Simulation summary

| formula | space group | method | remark | result |
|---|---|---|---|---|
| Ta2V3 | Fmmm | r2SCAN meta-GGA | without LO-TO splitting | top optical phonon 250 cm-1 |
| In2SeBr3Cl | Fmm2 | HSE06 hybrid DFT | - | mean distance from Br to its nearest neighbour 2.600 Å |
| AuInSn | P6_3mc | DFT (PBEsol) | without LO-TO splitting | top optical phonon 129 cm-1 |
| ordered In0.25Al0.75As | P-43m | WC | - | calculated smallest direct gap 1.311 eV |
| In2Al5Sb4As3 | R3m | MACE-MPA-0 (machine-learned potential) | - | elastic constant C44 20.82 GPa; Poisson's ratio (Hill average) 0.304; Vickers hardness (empirical estimate) 3.583 GPa; longitudinal speed of sound in a polycrystal 4.354 km/s; transverse speed of sound in a polycrystal 2.310 km/s; elastic Debye temperature 251.0 K |
| Nb2Co5Ni | Cmmm | MACE-MPA-0 (machine-learned potential) | - | volume 12.4 Å³/atom |
| Mg2ScPd2 | C2/m | DFT (PBEsol) | - | lattice constant a 7.856 Å; lattice constant b 4.547 Å; lattice constant c 5.484 Å; density 5.895 g/cm³; mean distance to the nearest neighbour 2.736 Å; β of the conventional cell 118.2 ° |
| Cd4Hg2STe5 | P3m1 | PET-OMAD-S (machine-learned potential) | - | bulk modulus 41 GPa |